Relaxed structures from a DFT study of an ordered monolayer of the thiol C11H25NS (R-SH → RS* + H*, R = 11-aminoundecyl, H* on a surface anion) on bare rutile SnO2(110)

They can include metastable forms, forms that only their symmetry keeps from distorting, and reference structures, such as a clean host or a free molecule. Many lattices were held, and may come from another functional. Learned potentials proposed many of the starting structures, and made any amorphous part.

A slab (22 C, 50 H, 2 N, 32 O, 2 S and 16 Sn atoms), relaxed in rev-vdW-DF2 with the first 24 atoms held:
124
Lattice="5.2423 3.6658 0 -3.8451 5.4987 0 0 0 48" pbc="T T F"
O 0.697 4.582 1
O 3.318 6.415 1
Sn -0.614 3.666 2.164
Sn 2.007 5.498 2.164
O 0.594 1.937 2.285
O 3.216 3.77 2.285
O -1.823 5.394 2.286
O 0.799 7.226 2.286
Sn 2.619 1.833 2.57
Sn 5.24 3.666 2.57
O 0.697 4.582 3.616
O 3.318 6.415 3.616
O 2.619 1.833 4.556
O 5.24 3.666 4.556
Sn 0.696 4.582 5.634
Sn 3.317 6.415 5.634
O 0.139 2.589 5.745
O 2.76 4.421 5.745
O -1.367 4.743 5.744
O 1.254 6.576 5.744
Sn 1.308 0.917 5.898
Sn 3.93 2.749 5.898
O 2.619 1.833 7.166
O 5.24 3.666 7.166
O 0.704 4.572 7.82
O 3.326 6.405 7.815
O 0.567 1.976 9.247
Sn -0.614 3.661 9.154
O 3.19 3.81 9.247
O -1.789 5.349 9.205
Sn 2.013 5.498 9.154
O 0.831 7.18 9.206
Sn -1.222 7.327 9.219
Sn 1.401 9.158 9.217
O -1.941 2.775 10.536
O 0.691 4.591 10.527
O -1.193 7.281 11.287
O 1.43 9.114 11.286
O 0.144 2.542 12.54
O 2.808 4.407 12.524
Sn 0.096 8.235 12.548
Sn 0.718 4.555 12.611
Sn -2.53 6.393 12.551
Sn -1.906 2.728 12.655
O -1.353 4.75 12.663
O 1.247 6.571 12.67
O 2.567 1.889 13.934
O 1.391 9.158 13.991
H 2.128 2.494 14.584
H 1.835 8.507 14.597
S 1.003 4.289 15.09
S -2.029 3.074 15.211
H 0.262 6.532 15.189
H -1.014 5.405 15.731
H -0.486 1.332 15.813
C 0.053 5.662 15.815
C -1.268 1.857 16.379
H 3.184 4.794 16.622
H 3.125 2.345 17.042
C 0.424 6.009 17.238
H 1.436 6.435 17.241
H 0.214 3.072 17.392
C -0.664 2.46 17.659
C -0.56 7.043 17.792
H 0.439 5.121 17.891
H -2.005 4.127 17.992
H -1.55 6.572 17.95
H -0.27 1.595 18.234
C -1.611 3.261 18.561
H 2.755 6.304 18.815
H 0.875 8.227 18.874
H 2.479 3.891 19.057
C -0.056 7.667 19.087
H -0.052 4.317 19.66
C 2.79 3.096 19.765
H 0.231 6.864 19.795
C -0.986 3.764 19.87
H 1.87 2.532 20.015
H -2.272 5.497 20.023
H -0.686 2.897 20.491
C -1.934 4.665 20.673
H 4.277 4.301 20.762
H -2.848 4.098 20.931
C 3.369 3.725 21.027
H 2.042 5.432 21.107
H 3.715 2.92 21.706
H -0.422 5.833 21.696
C 2.396 4.625 21.779
C -1.329 5.253 21.951
H 1.19 1.464 22.065
H 1.495 4.042 22.054
H -0.985 4.432 22.61
C -2.298 6.151 22.73
H -1.342 2.167 22.759
C 3.011 5.235 23.036
H -3.198 5.569 23.005
H 1.677 6.931 23.199
H 3.388 4.419 23.684
H -0.795 7.362 23.712
C 2.037 6.097 23.833
C -1.687 6.768 23.991
H 0.794 2.944 24.115
H 1.142 5.495 24.081
H -1.313 5.958 24.649
C 1.192 2.154 24.783
H -1.721 3.611 24.887
H 0.316 1.553 25.096
C 2.643 6.645 25.123
H 1.329 8.342 25.387
H 2.694 3.423 25.697
H 3.029 5.808 25.735
C 1.834 2.802 26.012
C 1.648 7.441 25.959
H 0.38 4.396 26.149
H 0.737 6.837 26.114
H 2.249 2.024 26.68
C 0.872 3.664 26.831
H 0.064 3.024 27.227
H -2.222 4.69 27.204
N 2.204 7.743 27.284
H 1.986 5.192 27.716
H 1.519 8.232 27.866
N 1.557 4.295 27.964
H 0.912 4.481 28.733

A slab (22 C, 50 H, 2 N, 32 O, 2 S and 16 Sn atoms), relaxed in rev-vdW-DF2 with the first 24 atoms held:
124
Lattice="5.2423 3.6658 0 -3.8451 5.4987 0 0 0 48" pbc="T T F"
O 0.697 4.582 1
O 3.318 6.415 1
Sn -0.614 3.666 2.164
Sn 2.007 5.498 2.164
O 0.594 1.937 2.285
O 3.216 3.77 2.285
O -1.823 5.394 2.286
O 0.799 7.226 2.286
Sn 2.619 1.833 2.57
Sn 5.24 3.666 2.57
O 0.697 4.582 3.616
O 3.318 6.415 3.616
O 2.619 1.833 4.556
O 5.24 3.666 4.556
Sn 0.696 4.582 5.634
Sn 3.317 6.415 5.634
O 0.139 2.589 5.745
O 2.76 4.421 5.745
O -1.367 4.743 5.744
O 1.254 6.576 5.744
Sn 1.308 0.917 5.898
Sn 3.93 2.749 5.898
O 2.619 1.833 7.166
O 5.24 3.666 7.166
O -1.928 2.756 7.817
O 0.696 4.585 7.818
Sn 2.007 5.502 9.15
Sn -0.001 0.001 9.219
Sn 2.616 1.84 9.219
O 0.562 1.982 9.226
Sn -0.615 3.668 9.151
O 3.188 3.819 9.226
O -1.79 5.356 9.236
O 0.825 7.186 9.235
O 0.701 4.58 10.53
O 3.319 6.416 10.532
O 2.603 1.864 11.293
O -3.84 5.494 11.293
Sn 1.309 0.924 12.557
O 0.145 2.576 12.619
Sn -1.939 2.777 12.633
Sn 3.931 2.757 12.558
O 2.775 4.415 12.629
Sn 0.709 4.57 12.624
O -1.377 4.767 12.601
O 1.24 6.596 12.599
O 0.002 0.008 13.986
O -1.212 7.324 13.977
H -0.433 0.648 14.603
H -0.762 6.697 14.596
S 0.505 4.798 15.144
S 3.446 6.184 15.168
H 2.514 3.642 15.763
H 1.083 2.567 15.852
H -2.174 4.787 15.875
H 1.566 7.48 15.949
C 1.471 3.565 16.096
C -2.602 3.822 16.181
C 1.364 3.861 17.597
C -2.343 3.564 17.678
H 1.09 4.919 17.747
H -1.51 2.847 17.791
H 3.481 4.168 17.878
H 0.543 3.268 18.038
H -1.158 5.346 17.977
H 2.017 6.739 18.127
H 2.946 2.533 18.308
C 2.664 3.602 18.367
C -1.997 4.826 18.478
H -2.85 5.533 18.468
C 2.539 4.045 19.826
H -0.859 3.672 19.906
C -1.602 4.494 19.922
H 2.031 5.03 19.853
H -0.703 1.175 19.999
H -0.157 6.09 20.139
H 1.871 3.349 20.372
H -2.481 4.093 20.464
H 4.371 3.193 20.629
C 3.864 4.176 20.574
C -1.011 5.667 20.707
H -1.758 6.48 20.786
H 3.105 5.691 21.912
H 0.209 4.453 22.021
C 3.676 4.743 21.981
C -0.534 5.271 22.108
H 0.36 2.048 22.162
H 0.918 6.862 22.317
H 3.043 4.051 22.572
C -0.266 1.336 22.737
H -1.385 4.849 22.679
H 0.318 0.397 22.804
C 0.079 6.428 22.899
H -0.67 7.237 23.002
C -0.508 1.884 24.141
H -1.099 2.818 24.073
H 1.372 5.258 24.186
C 0.59 6.035 24.288
H 1.368 2.931 24.441
H 1.939 7.714 24.46
H 4.104 4.831 24.701
H 1.39 1.235 24.949
C 0.765 2.149 24.944
H -0.232 5.569 24.867
C 1.152 7.225 25.068
H 0.352 7.981 25.192
H 2.592 6.188 26.325
C 0.456 2.56 26.38
H -0.17 3.472 26.386
C 1.736 6.876 26.44
H -2.36 5.033 26.544
H -0.157 1.773 26.858
H 2.201 3.719 26.911
H 0.977 6.339 27.044
H 2.403 1.963 27.111
C -3.055 4.461 27.188
C 1.684 2.795 27.252
H 1.302 8.779 27.347
N -2.342 4.148 28.436
N 1.284 2.828 28.665
H 0.419 3.368 28.776
H -2.207 5.01 28.973
H 2.325 7.2 29.021
H 2.001 3.261 29.251

A slab (22 C, 50 H, 2 N, 32 O, 2 S and 16 Sn atoms), relaxed in rev-vdW-DF2 with the first 24 atoms held:
124
Lattice="-6.4663 3.6658 0 -5.2423 -3.6658 0 0 0 48" pbc="T T F"
O -7.167 -0.917 1
O -4.546 0.916 1
Sn -5.856 0 2.164
Sn -3.235 1.833 2.164
O -4.648 -1.729 2.285
O -9.686 -0.105 2.286
O -2.027 0.104 2.285
O -7.065 1.728 2.286
Sn -2.623 -1.833 2.57
Sn -0.002 0 2.57
O -7.167 -0.917 3.616
O -4.546 0.916 3.616
O -2.624 -1.833 4.556
O -0.003 0 4.556
Sn -7.167 -0.917 5.634
Sn -4.546 0.916 5.634
O -5.103 -1.077 5.745
O -9.231 -0.756 5.744
O -2.482 0.756 5.745
O -6.61 1.077 5.744
Sn -3.934 -2.749 5.898
Sn -1.313 -0.916 5.898
O -2.623 -1.833 7.166
O -0.002 0 7.166
O -7.164 -0.916 7.774
O -4.553 0.931 7.773
Sn -8.457 -1.819 9.084
Sn -5.873 -0.009 9.084
Sn -5.241 -3.662 9.235
O -4.677 -1.675 9.189
O -9.642 -0.146 9.218
O -2.06 0.153 9.193
O -7.037 1.679 9.221
Sn -2.624 -1.827 9.265
O -4.537 0.91 10.375
O -7.149 -0.932 10.529
O -5.258 -3.619 11.275
O -2.633 -1.814 11.358
Sn -4.553 0.945 12.351
O -9.25 -0.788 12.636
O -6.561 1.096 12.602
Sn -3.959 -2.753 12.677
O -5.05 -0.992 12.722
Sn -7.147 -0.927 12.692
Sn -1.284 -0.88 12.657
O -2.559 0.743 12.668
O -5.281 -3.601 13.932
O -9.046 1.799 14.038
H -8.552 1.133 14.61
S -7.452 -0.755 15.182
H -5.087 -1.176 15.463
H -0.867 -0.145 15.499
H -5.436 0.581 15.462
C -5.77 -0.401 15.846
H -10.568 0.561 16.673
H -5.13 2.464 16.739
S -1.002 -0.538 16.804
C -10.932 -0.355 17.169
C -5.767 -0.394 17.38
H -3.872 0.67 17.48
H -3.723 -1.078 17.563
H -6.202 -1.345 17.741
H -6.419 0.42 17.746
C -4.338 -0.232 17.922
H -8.845 0.757 18.617
H -8.701 -0.999 18.717
C -10.744 -0.279 18.675
H -4.861 -3.092 19.068
C -9.285 -0.139 19.095
H -5.937 2.483 19.145
C -4.229 -0.155 19.452
H -2.321 0.873 19.473
H -2.19 -0.877 19.568
H -4.825 0.699 19.826
H -4.685 -1.058 19.903
C -2.78 -0.02 19.941
C -9.148 -0.042 20.612
H -7.277 1.035 20.642
H -7.097 -0.719 20.705
H -9.755 0.808 20.979
H -9.59 -0.947 21.076
C -7.71 0.118 21.089
H -5.99 -2.508 21.471
C -2.624 0.07 21.462
H -7.026 3.07 21.506
H -3.224 0.915 21.85
H -3.049 -0.839 21.931
C -1.167 0.234 21.915
C -7.59 0.186 22.61
H -5.511 -0.395 22.664
H -5.772 1.348 22.677
H -7.996 -0.747 23.05
H -8.232 1.003 22.993
C -6.157 0.396 23.09
C -1.002 0.283 23.435
H -4.429 -2.203 23.526
H -10.615 -0.279 23.462
H -6.878 -2.574 23.845
C -4.803 -3.174 23.91
H -1.394 -0.656 23.873
H -3.899 -0.033 24.518
C -6.005 0.403 24.611
H -4.264 1.681 24.702
H -6.335 -0.573 25.017
C -4.567 0.673 25.048
H -6.683 1.157 25.053
C -4.67 -3.204 25.434
H -2.979 -1.87 25.552
H -8.992 0.093 25.566
H -6.192 3.136 25.822
H -5.383 -2.483 25.877
C -9.739 0.807 25.953
H -2.223 0.23 26.146
C -4.313 0.546 26.551
H -7.829 -1.818 26.747
H -4.606 -0.465 26.888
C -2.83 0.776 26.888
H -4.953 1.252 27.115
N -9.623 0.839 27.422
H -4.052 -2.544 27.836
H -9.44 -0.101 27.783
N -2.357 0.359 28.206
H -2.439 -0.66 28.297
H -2.895 0.794 28.959

A slab (22 C, 50 H, 2 N, 48 O, 2 S and 24 Sn atoms), relaxed in rev-vdW-DF2 with the first 36 atoms held:
148
Lattice="-9.0874 1.8329 0 1.2239 -7.3316 0 0 0 48" pbc="T T F"
O -0.701 -4.583 1
O -7.167 -0.917 1
O -4.546 0.916 1
Sn -2.011 -5.499 2.164
Sn 0.61 -3.666 2.164
Sn -5.856 0 2.164
O -5.841 -5.604 2.286
O -3.22 -3.771 2.286
O -7.269 -3.562 2.285
O -0.599 -1.938 2.286
O -4.648 -1.729 2.285
O -2.027 0.104 2.285
Sn -5.245 -3.666 2.57
Sn -2.623 -1.833 2.57
Sn -0.002 0 2.57
O -0.701 -4.583 3.616
O -7.167 -0.917 3.616
O -4.546 0.916 3.616
O -5.245 -3.666 4.556
O -2.624 -1.833 4.556
O -0.003 0 4.556
Sn -0.701 -4.582 5.634
Sn -7.167 -0.917 5.634
Sn -4.546 0.916 5.634
O -1.258 -6.576 5.745
O -2.765 -4.422 5.744
O -7.725 -2.91 5.745
O -0.144 -2.589 5.744
O -5.103 -1.077 5.745
O -6.61 1.077 5.744
Sn -6.555 -4.582 5.898
Sn -3.934 -2.749 5.898
Sn -1.313 -0.916 5.898
O -5.245 -3.666 7.166
O -2.623 -1.833 7.166
O -0.002 0 7.166
O -7.183 -0.891 7.748
O -3.304 -6.369 7.789
O -0.754 -4.579 7.789
Sn 0.576 -3.67 9.056
O -7.308 -3.498 9.117
Sn -5.84 0.028 9.051
Sn 1.209 -7.31 9.234
O -5.813 -5.637 9.204
Sn -2.018 -5.489 9.206
O -0.576 -1.972 9.21
O -4.682 -1.673 9.171
O -2.073 0.158 9.159
O -3.201 -3.799 9.274
Sn -5.263 -3.651 9.251
Sn -2.63 -1.815 9.264
O -7.132 -0.955 10.338
O -0.658 -4.59 10.511
O -4.568 0.884 10.516
O 1.168 -7.206 11.256
O -5.338 -3.607 11.322
O -2.68 -1.711 11.34
Sn -7.211 -0.869 12.318
O -0.146 -2.519 12.374
O -2.793 -4.369 12.512
O -6.669 1.066 12.501
O -1.3 -6.518 12.644
Sn -3.972 -2.719 12.589
Sn -3.36 -6.382 12.657
Sn -6.624 -4.566 12.675
Sn -0.712 -4.529 12.665
O -7.694 -2.793 12.721
O -5.196 -1.07 12.726
Sn -1.288 -0.825 12.653
O 1.216 -7.312 13.947
O -5.228 -3.676 14.007
O -2.665 -1.786 13.982
H -4.759 -4.407 14.544
H -2.25 -2.376 14.665
H -6.212 -0.697 15.044
S -3.57 -6.017 15.135
S -0.691 -3.893 15.083
H -7.868 -3.48 15.397
H -0.762 -6.867 15.719
C -5.708 -0.125 15.841
H -3.915 -1.295 15.923
C 0.363 -5.055 16.037
H -5.858 -2.85 16.39
H -6.496 0.288 16.494
H -8.808 1.69 16.542
C -0.308 -6.313 16.556
C -4.732 -1.016 16.608
H 0.741 -4.437 16.869
H -3.528 -3.447 17.122
H -1.614 -1.716 17.06
H -1.131 -6.045 17.244
C -5.355 -2.284 17.194
C 0.716 -7.198 17.269
H -4.265 -0.421 17.414
H -5.389 -5.038 17.668
H -8.39 -0.469 17.827
C -4.306 -3.177 17.865
H -6.138 -2.015 17.929
C -1.117 -1.135 17.861
H -7.878 -4.789 18.075
H -3.061 -5.612 18.427
H -1.179 -3.879 18.403
C -4.887 -4.456 18.465
C -0.085 -2.017 18.559
H -1.913 -0.861 18.582
H -3.786 -2.603 18.655
H -6.158 0.131 19.015
C -3.842 -5.331 19.161
H -5.683 -4.191 19.19
C -0.677 -3.277 19.187
H -7.928 -2.586 19.206
H -8.655 0.407 19.339
H -0.711 -6.009 19.761
H -3.815 -0.402 19.797
C -5.652 0.736 19.792
H -3.326 -4.745 19.944
C 0.357 -4.134 19.915
H -1.478 -2.99 19.897
H -5.698 -1.99 20.351
C -0.223 -5.4 20.546
H -7.454 -4.673 20.534
C -4.613 -0.123 20.513
H -6.445 1.025 20.509
H -8.237 -1.697 20.7
H -3.32 -2.491 21.073
C -5.189 -1.397 21.136
H -1.478 -0.778 21.102
C 0.835 -6.244 21.258
H -1.024 -5.127 21.26
H -4.118 0.485 21.293
H -5.115 -4.157 21.539
H -8.206 0.488 21.703
C -4.119 -2.262 21.803
H -5.973 -1.134 21.873
C -0.94 -0.198 21.875
H -7.768 -3.8 22.043
C -4.648 -3.581 22.355
H -0.867 -2.886 22.454
C 0.148 -1.086 22.489
H -3.634 -1.69 22.618
H -1.689 0.055 22.651
N -3.543 -4.394 22.895
H -5.45 -3.375 23.096
N -0.299 -2.34 23.108
H -3.881 -5.32 23.172
H -8.38 1.32 23.251
H -3.167 -3.961 23.743
H -0.898 -2.14 23.913

A slab (22 C, 50 H, 2 N, 48 O, 2 S and 24 Sn atoms), relaxed in rev-vdW-DF2 with the first 36 atoms held:
148
Lattice="7.8635 5.4987 0 -3.8451 5.4987 0 0 0 48" pbc="T T F"
O 0.697 4.582 1
O 3.318 6.415 1
O 5.939 8.248 1
Sn -0.614 3.666 2.164
Sn 2.007 5.498 2.164
Sn 4.628 7.331 2.164
O 0.594 1.937 2.285
O 3.216 3.77 2.285
O -1.823 5.394 2.286
O 5.837 5.603 2.285
O 0.799 7.226 2.286
O 3.42 9.059 2.286
Sn 2.619 1.833 2.57
Sn 5.24 3.666 2.57
Sn 7.861 5.499 2.57
O 0.697 4.582 3.616
O 3.318 6.415 3.616
O 5.939 8.248 3.616
O 2.619 1.833 4.556
O 5.24 3.666 4.556
O 7.861 5.499 4.556
Sn 0.696 4.582 5.634
Sn 3.317 6.415 5.634
Sn 5.939 8.248 5.634
O 0.139 2.589 5.745
O 2.76 4.421 5.745
O -1.367 4.743 5.744
O 5.381 6.254 5.745
O 1.254 6.576 5.744
O 3.875 8.409 5.744
Sn 1.308 0.917 5.898
Sn 3.929 2.749 5.898
Sn 6.551 4.582 5.898
O 2.619 1.833 7.166
O 5.24 3.666 7.166
O 7.861 5.499 7.166
O 0.677 4.608 7.746
O 3.336 6.467 7.789
O 5.883 8.249 7.79
Sn 2.019 5.531 9.05
O 0.542 1.991 9.117
Sn -0.649 3.66 9.054
O 3.179 3.837 9.123
Sn 2.6 1.858 9.233
O -1.797 5.36 9.208
O 5.802 5.657 9.213
O 0.821 7.194 9.208
Sn 4.622 7.344 9.202
Sn -0.006 0.019 9.262
Sn 5.221 3.68 9.262
O 3.436 9.032 9.281
O 0.726 4.536 10.332
O -1.893 2.758 10.517
O 3.309 6.376 10.507
O -0.012 0.12 11.338
O 2.522 1.953 11.257
O 5.127 3.733 11.338
Sn 0.677 4.617 12.313
O 1.189 6.579 12.386
O -1.333 4.803 12.486
O 3.838 8.459 12.497
Sn 6.523 4.631 12.571
Sn 3.271 6.451 12.641
Sn 1.337 0.993 12.693
O 0.135 2.679 12.691
Sn 3.841 2.737 12.669
Sn -1.947 2.806 12.666
O 2.667 4.453 12.729
O 5.354 6.293 12.653
O 5.195 3.729 13.971
O -1.209 7.314 13.981
O 4.007 10.988 13.999
H -3.334 4.816 14.552
H 1.722 8.627 14.671
H 0.293 3.515 14.973
S 2.831 6.807 15.072
S -2.135 3.118 15.154
H 3.097 4.43 15.432
C -0.425 3.411 15.802
H 5.384 5.487 15.824
H -0.199 1.296 16.107
C 3.247 5.322 16.059
H 2.095 2.29 16.313
H -0.441 4.362 16.359
C 4.652 5.374 16.642
C -0.034 2.222 16.685
H 2.484 5.292 16.857
H 0.917 8.714 16.859
H 3.253 9.594 17.099
C 1.414 2.245 17.184
H 4.76 6.276 17.27
H -2.315 5.595 17.406
H -0.729 2.175 17.546
C 4.964 4.124 17.462
H 0.031 6.473 17.683
H 1.597 3.154 17.79
C -2.11 6.498 18.017
C 2.561 9.585 17.965
H 2.638 7.444 18.247
H 4.27 4.064 18.324
H 6.622 5.008 18.54
C -0.673 6.444 18.54
H 4.985 8.308 18.488
H -0.594 4.294 18.812
C 2.853 8.361 18.83
H 1.036 0.941 18.876
H 1.76 5.176 19.104
H -0.463 7.357 19.13
C 4.287 8.31 19.35
C -0.39 5.211 19.4
H 4.345 6.168 19.672
H 2.151 8.343 19.688
C 1.038 5.152 19.945
H 6.696 7.052 19.879
H 4.512 9.235 19.914
H 1.102 3.006 20.199
C 4.568 7.095 20.236
H -1.099 5.178 20.251
H 3.45 3.866 20.546
H 1.246 6.066 20.536
C 6.007 7.051 20.747
C 1.299 3.914 20.802
H 6.063 4.908 21.072
H -3.281 5.777 21.147
H 3.868 7.098 21.095
H -1.637 2.481 21.307
C 2.715 3.833 21.375
H 0.56 3.882 21.628
C 6.318 5.835 21.622
H -1.147 7.182 21.58
H 1.229 7.994 21.928
C -0.078 0.287 22.047
H 2.92 4.729 21.994
C 2.932 2.568 22.203
H 4.014 9.152 22.379
H 5.664 5.846 22.517
H 0.176 1.215 22.594
C 0.496 7.909 22.761
H 0.489 5.85 22.867
C 4.302 10.079 22.908
H 2.216 2.547 23.046
N -2.11 4.53 23.145
H 4.565 3.236 23.459
N 0.597 6.645 23.505
H -1.785 5.374 23.631
H -1.872 3.741 23.752
H 3.7 10.109 23.843
H 1.512 6.551 23.95

A slab (22 C, 50 H, 2 N, 48 O, 2 S and 24 Sn atoms), relaxed in rev-vdW-DF2 with the first 36 atoms held:
148
Lattice="-9.0874 1.8329 0 1.2239 -7.3316 0 0 0 48" pbc="T T F"
O -0.701 -4.583 1
O -7.167 -0.917 1
O -4.546 0.916 1
Sn -2.011 -5.499 2.164
Sn 0.61 -3.666 2.164
Sn -5.856 0 2.164
O -5.841 -5.604 2.286
O -3.22 -3.771 2.286
O -7.269 -3.562 2.285
O -0.599 -1.938 2.286
O -4.648 -1.729 2.285
O -2.027 0.104 2.285
Sn -5.245 -3.666 2.57
Sn -2.623 -1.833 2.57
Sn -0.002 0 2.57
O -0.701 -4.583 3.616
O -7.167 -0.917 3.616
O -4.546 0.916 3.616
O -5.245 -3.666 4.556
O -2.624 -1.833 4.556
O -0.003 0 4.556
Sn -0.701 -4.582 5.634
Sn -7.167 -0.917 5.634
Sn -4.546 0.916 5.634
O -1.258 -6.576 5.745
O -2.765 -4.422 5.744
O -7.725 -2.91 5.745
O -0.144 -2.589 5.744
O -5.103 -1.077 5.745
O -6.61 1.077 5.744
Sn -6.555 -4.582 5.898
Sn -3.934 -2.749 5.898
Sn -1.313 -0.916 5.898
O -5.245 -3.666 7.166
O -2.623 -1.833 7.166
O -0.002 0 7.166
O -7.156 -0.938 7.746
O -3.268 -6.419 7.79
O -0.719 -4.625 7.787
Sn -5.826 0.004 9.049
O -5.801 -5.663 9.126
Sn 0.592 -3.691 9.05
Sn -2.003 -5.508 9.2
O -3.177 -3.827 9.156
Sn -5.233 -3.684 9.241
O -7.297 -3.524 9.202
O -0.563 -1.988 9.18
O -4.673 -1.691 9.206
Sn -2.618 -1.852 9.256
O -2.045 0.135 9.271
Sn -9.071 1.824 9.255
O -7.187 -0.888 10.336
O -0.684 -4.543 10.508
O -4.589 0.917 10.512
O -5.188 -3.777 11.27
O -2.603 -1.938 11.322
O -8.987 1.787 11.33
Sn -7.149 -0.959 12.317
O -1.224 -6.607 12.465
O -7.668 -2.907 12.487
O -5.137 -1.142 12.486
Sn -0.664 -4.606 12.648
Sn -1.293 -0.94 12.563
Sn -4.529 0.866 12.644
Sn -6.48 -4.592 12.699
O -2.714 -4.466 12.675
Sn -3.957 -2.833 12.672
O -0.069 -2.58 12.656
O -6.632 0.966 12.715
O -5.225 -3.697 13.977
O -2.609 -1.815 13.97
O -0.031 -0.015 14.01
H -3.111 -1.098 14.503
H 0.713 -6.702 14.609
H -6.655 0.011 14.94
S -0.111 -4.71 15.094
S -4.277 0.499 15.106
H -2.345 -3.811 15.446
H -5.732 -1.421 15.521
C -5.852 -0.329 15.616
H -0.596 -1.992 15.877
C -1.465 -3.952 16.089
H -6.282 -5.57 16.593
H -4.571 -5.152 16.667
C -0.983 -2.635 16.689
H -2.921 -1.661 16.812
H -1.739 -4.686 16.865
C -6.206 0.089 17.042
C -5.35 -5.763 17.16
H -1.085 0.045 17.181
H -0.124 -2.838 17.357
H -7.048 -0.544 17.379
C -2.055 -1.868 17.469
H -5.361 -0.148 17.715
C -1.499 -0.551 18.019
H -3.331 0.595 18.089
H -6.67 -3.517 18.185
H -4.923 -3.249 18.262
H -2.439 -2.488 18.302
C -5.511 -5.303 18.606
H -0.168 -5.184 18.58
C -5.756 -3.8 18.745
H -0.643 -0.775 18.685
C -2.513 0.306 18.777
H -7.563 1.474 19.089
H -4.6 -5.571 19.175
C -0.667 -5.766 19.381
H -2.478 -4.58 19.414
H -2.983 -0.293 19.581
H -6.968 -1.53 19.806
H -0.547 -3.032 19.889
H -5.218 -1.319 19.931
H 0.142 -6.059 20.079
C -1.668 -4.87 20.112
C -5.885 -3.359 20.202
C -6.077 -1.855 20.38
H -6.74 -3.891 20.665
C -1.032 -3.61 20.701
H -4.988 -3.685 20.763
H -2.85 -2.434 20.769
H -2.159 -5.445 20.923
H -0.908 -0.87 21.154
H -7.31 0.374 21.306
H -0.216 -3.899 21.392
C -2.017 -2.708 21.447
H -5.587 0.631 21.598
C -6.24 -1.42 21.837
C -1.36 -1.439 21.991
C -6.475 0.085 21.973
H -3.174 -0.257 22.101
H -2.471 -3.278 22.28
H -7.096 -1.963 22.285
H -5.347 -1.718 22.419
H -0.145 -6.041 22.497
H -6.538 -5.017 22.625
H -0.527 -1.716 22.663
C -2.319 -0.517 22.754
N -0.515 -6.606 23.267
H -4.917 -4.732 23.29
C -6.805 0.545 23.392
C -5.864 -5.288 23.457
H -2.747 -1.069 23.612
H -7.696 0.002 23.758
H 0.271 -6.801 23.901
H -5.975 0.291 24.078
N -6.548 -4.924 24.708
H -6.6 -3.906 24.806
H -6.02 -5.265 25.516

A slab (11 C, 25 H, 1 N, 32 O, 1 S and 16 Sn atoms), relaxed in rev-vdW-DF2 with the first 24 atoms held:
86
Lattice="-6.4663 3.6658 0 -5.2423 -3.6658 0 0 0 48" pbc="T T F"
O -7.167 -0.917 1
O -4.546 0.916 1
Sn -5.856 0 2.164
Sn -3.235 1.833 2.164
O -4.648 -1.729 2.285
O -9.686 -0.105 2.286
O -2.027 0.104 2.285
O -7.065 1.728 2.286
Sn -2.623 -1.833 2.57
Sn -0.002 0 2.57
O -7.167 -0.917 3.616
O -4.546 0.916 3.616
O -2.624 -1.833 4.556
O -0.003 0 4.556
Sn -7.167 -0.917 5.634
Sn -4.546 0.916 5.634
O -5.103 -1.077 5.745
O -9.231 -0.756 5.744
O -2.482 0.756 5.745
O -6.61 1.077 5.744
Sn -3.934 -2.749 5.898
Sn -1.313 -0.916 5.898
O -2.623 -1.833 7.166
O -0.002 0 7.166
O -7.176 -0.902 7.766
O -4.566 0.945 7.765
Sn -8.467 -1.81 9.077
Sn -5.881 0 9.08
Sn -5.255 -3.649 9.246
O -4.685 -1.667 9.159
O -9.654 -0.138 9.232
O -2.07 0.161 9.159
O -7.044 1.688 9.23
Sn -2.635 -1.815 9.281
O -4.526 0.893 10.365
O -7.155 -0.937 10.508
O -5.311 -3.564 11.282
O -2.675 -1.762 11.366
Sn -4.573 0.965 12.342
O -6.59 1.122 12.503
O -9.274 -0.76 12.558
Sn -3.995 -2.733 12.697
O -5.083 -0.967 12.739
Sn -7.177 -0.889 12.669
Sn -1.307 -0.851 12.695
O -2.585 0.78 12.724
O -5.273 -3.626 13.968
O -9.066 1.802 14.029
H -8.574 1.082 14.561
H -5.426 0.67 14.865
S -7.49 -0.596 15.143
H -3.117 0.038 15.718
C -5.922 0.171 15.717
H -4.865 -1.717 15.772
C -4.983 -0.814 16.398
H -6.213 0.985 16.399
H -0.81 -0.498 16.659
C -3.618 -0.183 16.679
H -9.138 1.575 17.09
H -3.747 0.793 17.184
H -5.45 -1.152 17.343
C -2.71 -1.073 17.527
C -1.29 -0.522 17.659
H -5 2.793 17.679
H -1.337 0.535 17.987
H -6.909 1.277 18.371
H -3.156 -1.194 18.536
C -6.89 2.353 18.638
H -7.937 -1.143 18.705
C -5.441 2.835 18.695
H -10.66 0.239 18.981
H -4.583 0.963 19.357
H -5.642 -1.391 19.693
C -8.366 -1.147 19.727
C -4.57 2.029 19.658
H -7.339 2.404 19.651
H -8.353 -0.092 20.065
H -2.235 0.629 20.294
C -7.485 -1.988 20.651
C -6.05 -1.474 20.728
H -5.014 2.056 20.674
H -6.051 -0.451 21.143
H -5.088 -3.242 21.211
N -5.234 -2.311 21.607
H -7.908 -2.009 21.671
H -4.317 -1.899 21.788
